Computed values

* BaMgAg (Pnma): HSE calculated E_g 0.00 eV
* NaVF4 (P21/c): HISS calculated E_g 4.72 eV